Computed values

We ran r2SCAN with HSE06 band edges on La3Mg deposited on amorphous Al2O3 (remark: a learned potential made the glass; doubtful) and found that its p-type Schottky barrier is 5.02 eV.
We ran r2SCAN+rVV10 with HSE06 band edges on Fm-3m Au(111) on P63/mmc Na3As(0001) (remark: this method failed a lab check: a barrier's change between two metals on one substrate) and found that its n-type Schottky barrier is 0.338 eV and its p-type Schottky barrier is 0.378 eV.
We ran HSE06 with spin–orbit coupling on In0.875Al0.125As/Al0.625Ga0.375Sb on AlSb(001) and found that its CBO (Al0.625Ga0.375Sb − In0.875Al0.125As) is 1.24 eV, its VBO (In0.875Al0.125As − Al0.625Ga0.375Sb) is -0.303 eV, its calculated bandgap of In0.875Al0.125As is 0.349 eV and its calculated bandgap of Al0.625Ga0.375Sb is 1.29 eV.
We ran r2SCAN on amorphous SiO2/HfO2 with a mixed-oxide dipole layer (75% Sc, 25% Ti) (remark: a learned potential made the glass) and found that its threshold-voltage change (ΔVTH) is -0.134 V, its added stack thickness Δt is 2.21 Å and its energy per cation with respect to the bulk crystalline oxide is 0.218 eV.